First-principles data

compound; space group; system; functional; result
Sn2GeSiO8; Cmmm; -1.5% biaxial strain in the (010) plane, other dimensions held; DFT (PBEsol); "lowest optical-branch frequency at the BZ center (negative for an imaginary mode) 91.83 cm-1; average ε_∞ 4.176; zero-frequency electronic refractive index (directional average) 2.043"
CdCl2; R-3m; +1.5% biaxial strain in the (0001) plane; PET-OMat-S+D3(BJ) (machine-learned potential); lowest optical-branch frequency at the BZ center (negative for an imaginary mode) 125.0 cm-1